DFT results

near-interfacial O_i defect in an a-HfO₂/a-In₂O₃ stack, 1.1 Å into the amorphous In2O3 from interface 2, bonded to 2 In + 1 O at charge +2, bonded to 1 Hf + 3 In at charge -2 by hybrid DFT (HSE06) (remark: one site in one model; a metastable level; the glass itself may hold the carrier; includes a wider rearrangement of the stack; the defect moves or rebonds away from this site; not converged with the cell's size; this method missed its lab check) => ε(-1/-2) − E_VBM, a-In₂O₃ 1.38 eV, trap depth below the conduction band of amorphous In₂O₃, -1/-2 transition 0.66 eV, ε(-1/-2) − E_VBM, a-HfO₂ 1.40 eV, trap depth below the conduction band of amorphous HfO₂, -1/-2 transition 4.16 eV